First-principles data

We ran HISS on hydrogen interstitial close to the amorphous Y2O3/amorphous SiO2 interface (2.0 Å deep in the amorphous SiO2 measured from interface #1, number of bonds: 1 to O for charge +1 e, 1 to Si for charge -1 e) (remark: one site in one model; shallow levels aren't counted; includes a wider rearrangement of the stack) and found that its stable defect charge at E_F − E_V = 0, with E_V that of a-Y2O3 is 1 e and its defect charge state with the Fermi level at the conduction band edge of amorphous Y2O3 is -1 e.